HSE06 on r2SCAN geometries predicts that an O atom (bonded to 3 Ga at 1.86 to 1.91 Å) (the lower in coupling of 2 such) in amorphous indium gallium oxide with an atomic In:Ga ratio of 1:5 (defect-free, melt-quenched sample 8) (remark: such values missed their lab check; a learned potential made the glass) has an oxygen-17 quadrupolar coupling C_Q of 5.32 MHz.
r²SCAN predicts that an O atom (bonded to 4 In and 1 Ga at 1.95 to 2.56 Å) in amorphous indium gallium oxide with an atomic In:Ga ratio of 2:1 (defect-free, melt-quenched sample 8) (remark: such values missed their lab check; a learned potential made the glass) has an oxygen-17 quadrupolar coupling C_Q of 1.73 MHz and an EFG asymmetry parameter η of 0.88.
HSE06 on r2SCAN geometries predicts that an O atom (bonded to 2 In and 1 Ga at 1.87 to 2.16 Å) in a-InGaZnO (In:Ga:Zn = 5:1:3) (defect-free, melt-quenched sample 6) (remark: such values missed their lab check; a learned potential made the glass) has an oxygen-17 quadrupolar coupling C_Q of 5.73 MHz.
HSE06 on r2SCAN geometries predicts that an O atom (bonded to 2 In, 1 Ga and 1 Zn; 2.50 Å from the defect) at an O vacancy (charge +2; the missing O was bonded to 3 In and 1 Ga; nearest metals In at 2.4 Å, In at 2.5 Å, Ga at 2.6 Å, In at 2.8 Å and Zn at 3.4 Å) in a-InGaZnO (In:Ga:Zn = 5:1:6) (remark: such values missed their lab check; a learned potential made the glass) has an oxygen-17 quadrupolar coupling C_Q of 2.78 MHz.